Computed values

Within r2SCAN, the boron-lithium pair (B_Ga–Li_Ga) in gallium(III) nitride (net charge -2 e) (remark: such values missed their lab check) is found to have an initial-state N 1s binding-energy shift from the perfect crystal (one atom 1.0 Å from the defect's centre) of -1.65 eV, an initial-state N 1s binding-energy shift from the perfect crystal (mean over 2 atoms 2.3 Å from the defect's centre) of -0.56 eV, an initial-state N 1s binding-energy shift from the perfect crystal (one atom 2.6 Å from the defect's centre, the lower in value of 2 sorts there) of -1.89 eV, an initial-state N 1s binding-energy shift from the perfect crystal (one atom 2.6 Å from the defect's centre, the higher in value of 2 sorts there) of -1.83 eV, an initial-state N 1s binding-energy shift from the perfect crystal (one atom 3.1 Å from the defect's centre) of -0.52 eV and an initial-state N 1s binding-energy shift from the perfect crystal (one atom 3.4 Å from the defect's centre) of -1.76 eV.